Calculated properties

compound; functional; activation energy Ea (reference: reactants adsorbed separately) [eV]
cyclo[C(CH2)CCCCHCH]* + O* → cyclo[C(CH)CCCCHCH]* + OH* on Ru(10-15); RPBE//rev-vdW-DF2; 1.61